According to optB88-vdW, Ca3Ba3As4P2 (R32, #155) (remark: doubtful: it includes the strain energy of another functional's geometry) has a mixing enthalpy with respect to P-6m2 BaCaAs2 and P-6m2 BaCaP2 of 8.298 meV atom⁻¹.